Ru2Co4NiPtAl8 (No. 139) by PBEsol => average DOS within approximately ±0.4 eV of the Fermi level 0.421 states/eV per atom, excess enthalpy over a mechanical mixture of P4/mmm RuCo2NiAl4 and P4/mmm RuCo2PtAl4 -1.967 meV atom⁻¹, arithmetic mean of the Voigt and Reuss shear moduli 105.6 GPa, aggregate Young's modulus Y (VRH) 268.7 GPa, highest phonon frequency at q = 0 for the cell used in the calculation 449.3 1/cm, Hill-averaged Poisson ratio 0.273
NbSnS2Se2 (P-3m1), In substituting for Sn, 1 in 4 by HSE06 => average DOS within approximately ±0.4 eV of the Fermi level 0.277 states/eV per atom
Sn3Ge3Si8 (No. 160) by PBEsol => average DOS within approximately ±0.4 eV of the Fermi level 0.076 states/eV per atom
Ca2ZnSi (calcium zinc silicide) (No. 225) by PBEsol => average DOS within approximately ±0.4 eV of the Fermi level 0.290 states/eV per atom
A15 Ta by rSCAN => average DOS within approximately ±0.4 eV of the Fermi level 0.953 states/eV per atom
Ir3NiSi2 (iridium nickel silicide) (No. 26), point defect Ga_Si (next to 9 Ir and 1 Ni), 1 in 8 by HSE06 => average DOS within approximately ±0.4 eV of the Fermi level 0.397 states/eV per atom
VPt8 intermetallic (No. 139), point defect Ge_Pt (next to 10 Pt and 2 V), 1 in 24 by OFR2 => average DOS within approximately ±0.4 eV of the Fermi level 0.941 states/eV per atom
RhCoPd2As2 (P-4m2), Fe substituting for Pd, 1 in 8 by WC => average DOS within approximately ±0.4 eV of the Fermi level 0.415 states/eV per atom, spin polarization near the Fermi level -33.43 %, net magnetic moment of the simulation cell (spin only) 2.488 Bohr magnetons, largest on-site spin moment 2.787 Bohr magnetons
TiPdIn (P63/mmc), neutral In-on-Ti antisite, 36-atom cell by HISS => average DOS within approximately ±0.4 eV of the Fermi level 0.466 states/eV per atom
SrPd2In (P63/mmc), neutral Sr vacancy, 32-atom cell by HSE12 => average DOS within approximately ±0.4 eV of the Fermi level 0.349 states/eV per atom
Mo6SbAs (No. 200) by SG4 => average DOS within approximately ±0.4 eV of the Fermi level 0.681 states/eV per atom, arithmetic mean of the Voigt and Reuss shear moduli 102.1 GPa, aggregate Young's modulus Y (VRH) 269.2 GPa, highest phonon frequency at q = 0 for the cell used in the calculation 267.8 1/cm, excess enthalpy over a mechanical mixture of Pm-3n Mo3As and Pm-3n Mo3Sb 23.35 meV atom⁻¹, Hill-averaged Poisson ratio 0.318
SrMgIn3 (I-4m2), Pb substituting for In (5-fold site), 1 in 15 by vdW-DF-C09 => average DOS within approximately ±0.4 eV of the Fermi level 0.314 states/eV per atom
Ta4NbGe3 (tantalum niobium germanide) (No. 140) by r2SCAN => average DOS within approximately ±0.4 eV of the Fermi level 0.480 states/eV per atom
In4Ga11GeP4Sb12 (No. 8) by vdW-DF-C09 => average DOS within approximately ±0.4 eV of the Fermi level 0.117 states/eV per atom
Ti3Ga2N (titanium gallium nitride) (No. 213), neutral point defect V_Ti, 24-atom cell by PBEsol => average DOS within approximately ±0.4 eV of the Fermi level 0.663 states/eV per atom
HfRu3C (hafnium ruthenium carbide) (No. 221), neutral point defect Hf_Ru, 40-atom cell by TM => average DOS within approximately ±0.4 eV of the Fermi level 0.374 states/eV per atom
TaTe2Se2 (No. 28) by r2SCAN => average DOS within approximately ±0.4 eV of the Fermi level 0.285 states/eV per atom, excess enthalpy over a mechanical mixture of P4/mcc TaTe4 and P4/mcc TaSe4 -6.236 meV atom⁻¹
HfW2TiO8 (Imm2) by PBEsol+U => average DOS within approximately ±0.4 eV of the Fermi level 0.408 states/eV per atom
alpha-TiAu, point defect Ga_Ti, 1 in 16 by PBEsol => average DOS within approximately ±0.4 eV of the Fermi level 0.631 states/eV per atom
Ba4Au3Zn intermetallic (No. 25), point defect In_Zn, 1 in 4 by HSE06 => average DOS within approximately ±0.4 eV of the Fermi level 0.627 states/eV per atom
Ca5Ag (C2/m), neutral Ca vacancy (10-fold site), 36-atom cell by LDA => average DOS within approximately ±0.4 eV of the Fermi level 1.111 states/eV per atom
BaPb3 intermetallic (No. 166) by HSE06 => average DOS within approximately ±0.4 eV of the Fermi level 0.432 states/eV per atom
MgLaNi2Si2 (magnesium lanthanum nickel silicide) (No. 164) by HISS => average DOS within approximately ±0.4 eV of the Fermi level 0.442 states/eV per atom
HfZrPd4In2 intermetallic (No. 187), neutral point defect In_Pd (next to 3 Hf, 3 In, 4 Pd and 1 Zr), 32-atom cell by LDA => average DOS within approximately ±0.4 eV of the Fermi level 0.569 states/eV per atom